Calculated properties

vdW-DF3-opt2 gives the (100) surface of MgPt2Al [I4/mmm] (6.1 Å film) an E_vac − E_F of 4.57 eV.
PBEsol gives the (10-10) surface of Fe2Co [P-3m1] (6.9 Å film) an E_vac − E_F of 4.46 eV.
PBEsol gives the (001) surface of Ag2Cu [P4/nmm] (11.1 Å film) an E_vac − E_F of 4.41 eV.
HSE06 predicts that the (100) surface of ScAlGe [P4/nmm] (3.9 Å film) has an E_vac − E_F of 4.00 eV.
HSE06 gives a (110) slab of CrIr4 (about 8 Å thick ({210} on the underlying cubic axes), with Co for the outermost Ir) (remark: doubtful) an E_vac − E_F of 4.41 eV.
BEEF-vdW predicts that the (010) surface of CoFe2Se4 [C2/m] (3.5 Å film) (remark: doubtful) has an E_vac − E_F of 5.11 eV.
PBEsol predicts that the (100) surface of Hf8Si [I4/mmm] (9.3 Å film) has an E_vac − E_F of 3.67 eV.
HSE06 gives the (10-11) surface of Co2Cu2Al [R-3m] (8.8 Å film) (remark: doubtful) an E_vac − E_F of 4.10 eV.
LDA gives a sheet of NbSn2PtS8 [P2/m] (2 layers) an E_vac − E_F of 5.93 eV.
PBEsol+SOC predicts that a (001) slab of HfNb6Mo2 (about 9 Å thick (on the ordered crystal's own axes), with Ta for the outermost Nb) has an E_vac − E_F of 3.80 eV.
r2SCAN+SOC predicts that the (101) surface of Ca4AlSn3 [I4/mcm] (13.3 Å film) has an E_vac − E_F of 3.15 eV.
PBEsol predicts that the (110) surface of MgMo4Ir5 [P4/mmm] (3.9 Å film) has an E_vac − E_F of 4.66 eV.
PBEsol predicts that a (100) slab of BaMgAu2Zn (about 9 Å thick, with Ag for the outermost Au) has an E_vac − E_F of 3.37 eV.
HSE06 predicts that the (110) surface of Hf4NO [P2_1/c] (9.3 Å film) has an E_vac − E_F of 3.13 eV.
r2SCAN predicts that the (100) surface of Sr2Pd2Bi3 [C2/m] (5.3 Å film) (remark: doubtful) has an E_vac − E_F of 2.62 eV.
PBEsol predicts that the (110) surface of NiZnAl4 [I4_1/amd] (8.2 Å film) has an E_vac − E_F of 4.52 eV.